Calculated properties

bare Pt(111), surface Pt atom (bonded to 9 Pt, and to C of the adsorbate; 0.1 Å above the adsorbate-free surface's top heavy atom; one of 3 alike) beside the adsorbed product of the step Ru(dmbd)(CO)3 → Ru(dmbd)(CO)2* + CO* (dmbd = 2,3-dimethylbutadiene), coverage 0.94 per nm² by PBEsol ΔSCF on r²SCAN+rVV10 geometries (remark: its lab check passed, but had no case like this; the program warned about the relaxation's electronic state; the product may have lower forms) → Pt 4f7/2 core-level binding energy relative to EF (calibrated against one experimental peak) 71.16 eV, Pt 4f7/2 core-level shift with respect to the substrate line 0.10 eV